Calculated properties

We ran DFT-PBEsol on the band of the Mo-N stretch of N bonded to Mo and Si (mixed with the Si-N stretch of N bonded to Mo and Si; twist of NH2 bonded to two Si; one mode per cell) at the reacting site after the step N-MoF5* + NH3 → N-MoF4(NH2)* + HF (earlier: MoF6 binds at N-H and loses F as HF; one surface proton had also moved) on β-Si3N4(0001) covered with NH2 (6.0 nm⁻²) and NH (6.0 nm⁻²) (1.5 nm² cell) (remark: the product may have lower forms) and found that its mean bond length ⟨r⟩ of the stretching bonds is 1.778 Å.
We ran rev-vdW-DF2 on the band of the Si-O stretch of OH bonded to Hf and Si (one mode per cell) at the reacting site after the step O-HfCl2(OH)* + H2O → O-HfCl(OH)2* + HCl (earlier: HfCl4 binds at O-H and loses Cl as HCl, then H2O replaces the grafted group's Cl with OH, releasing HCl) on α-cristobalite SiO2(101) slab bearing 4.9 single silanols (≡Si-OH) per square nanometer of surface (1.6 nm² cell) (remark: the product may have lower forms) and found that its mean bond length ⟨r⟩ of the stretching bonds is 1.683 Å.
We ran r2SCAN+rVV10 on the band of the antisymmetric Hf-O stretch of OH bonded to two Hf (one mode per cell) at the reacting site after the step O-H* + O-MoO2Cl* → (O)2MoO2* + HCl (earlier: MoO2Cl2 binds at O-H and loses Cl as HCl) on hydroxylated monoclinic HfO2(001) (bridging OH density 7.6 nm⁻²) (1.1 nm² cell) (remark: the product may have lower forms) and found that its mean bond length ⟨r⟩ of the stretching bonds is 2.045 Å and its bond-projected interatomic force constant in Cartesian coordinates is 10.1 eV/Å².
We ran r2SCAN+rVV10 on the band of the Si-H stretch of SiH3 bonded to Si (2 modes per cell) at the reacting site after the step Si2H6(g) → Si2H5* + H* (at two bonded surface atoms (bare Si and bare Ge)) on otherwise H-passivated (110) surface of Si (1.3 nm² cell) (remark: the product may have lower forms) and found that its mean bond length ⟨r⟩ of the stretching bonds is 1.486 Å and its bond-projected interatomic force constant in Cartesian coordinates is 16.6 eV/Å².
When the band of the symmetric Mo-N stretch of N bonded to two C and two Mo (mixed with the torsion of CH3 bonded to N; motion of the slab's own bonds; one mode per cell) at the reacting site after the step SiMe3(NMe2) → SiMe3* + NMe2* on Mo(110), with half a layer of O in threefold hollows (2×1) (1.1 nm² cell) is calculated with DFT-PBEsol (remark: the product may have lower forms), the mean bond length ⟨r⟩ of the stretching bonds is 2.160 Å.